Computed values

Within DFT-LDA, AlNb in P2_1/m is found to have an average volume per atom of 16.1 Å³ per atom.
BaSrNI in P-3m1 was studied in MS2 (remark: doubtful: it includes the strain energy of another functional's geometry), where its formation energy per atom equals -1.17 eV/atom.
zinc-blende MgSe in F-43m was studied in PET-OMAD-S (machine-learned potential), where its G_H equals 11.17 GPa, its E_VRH equals 30.91 GPa, its elastic modulus C11 equals 52.23 GPa, its elastic modulus C12 equals 40.13 GPa, its elastic modulus C44 equals 16.82 GPa and its Voigt-Reuss-Hill Poisson ratio ν_VRH equals 0.383.
Within DFT (PBEsol), L12 Rh3Ta (uniaxial [001] strain of +2.4%) is found to have a DOS within ~0.2 eV of E_F of 0.539 states/eV per atom, a ⟨v_F⟩ of 5.219 10⁵ m/s, a total energy per atom referenced to zero strain of 8.587 meV atom⁻¹ and a tension-positive uniaxial stress of 7.998 GPa.
Sc3In2YN6 in P2/m was studied in TASK, where its calculated E_g (direct) equals 1.639 eV.
CdCa2P2 in P3m1 was studied in DFT (PBEsol), where its lowest zone-center optical phonon frequency (negative if imaginary) equals 114.5 1/cm.
Al2AgSe3I in Cm was studied in MACE-MPA-0 (machine-learned potential) (remark: without LO-TO splitting), where its highest phonon wavenumber at q = 0 (without LO–TO splitting) equals 364 1/cm.
Within DFT (PBEsol), B-V2O5 in C2/c is found to have a lowest zone-center optical phonon frequency (negative if imaginary) of 112.3 1/cm, an ε_∞ (isotropic average) of 9.142 and a directionally averaged long-wavelength refractive index of 3.023. As measured, V2O5 (Pmmn) has an electronic permittivity of 4 and a refractive index of 2.42.
Within PET-OMat-S (machine-learned potential), ordered InAs0.25Sb0.75 in I-42m is found to have a formation energy per atom of -0.14 eV/atom.
Within vdW-DF-cx, Na2K2OSe in P4mm is found to have an average volume per atom of 22.7 Å³ per atom.
purple plague (Al2Au) in Fm-3m was studied in optB86b-vdW, where its DOS within ~0.2 eV of E_F equals 0.307 states/eV per atom and its ⟨v_F⟩ equals 10.89 10⁵ m/s.
Cu2RhTi in P4/mmm was studied in DFT (PBEsol), where its direction-averaged ρλ equals 10.63 10⁻¹⁶ Ω m², its resistivity–mean free path product in the basal plane equals 8.673 10⁻¹⁶ Ω m², its c-axis resistivity scaling figure of merit (ρ_0λ) equals 19.40 10⁻¹⁶ Ω m², its Voigt-Reuss-Hill Poisson ratio ν_VRH equals 0.373, its v_L (polycrystal) equals 5.400 km s⁻¹ and its polycrystalline shear wave velocity equals 2.430 km s⁻¹.
Zr2La2O5Te2 in I4/mmm was studied in MACE-MPA-0+D3(BJ) (machine-learned potential) (remark: doubtful: it relaxed to a cell whose proportions differ from the given one's by over 8%; without LO-TO splitting), where its highest phonon wavenumber at q = 0 (without LO–TO splitting) equals 780 1/cm.
GaInCdSe2Te2 in C2 (uniaxial [001] strain of -2.4%) was studied in r2SCAN meta-GGA, where its lowest zone-center optical phonon frequency (negative if imaginary) equals 48.92 1/cm, its ε_∞ (isotropic average) equals 7.434 and its directionally averaged long-wavelength refractive index equals 2.727.
Within r2SCAN meta-GGA, HgAu2Te2 in Pmmn is found to have a formation energy per atom of 0.01 eV/atom.
BiSAt in P2_1/m was studied in DFT (PBEsol) (remark: without LO-TO splitting), where its highest phonon wavenumber at q = 0 (without LO–TO splitting) equals 243 1/cm.